DFT results

Ba4As3 in I-43d
functional: r2SCAN+rVV10
closest Ba–As contact distance: 3.30 Å

KNaZnH4 in P21/m
functional: r2SCAN
closest Zn–H contact distance: 1.62 Å
closest Na–H contact distance: 2.42 Å
closest K–H contact distance: 2.65 Å